| compound | space group | case | functional | (11-20) out-of-plane strain [%] |
|---|---|---|---|---|
| InGaAl₄N₆ | P3m1, trigonal | (11-20) plane strained biaxially by +2.4% | PBEsol | -1.416 |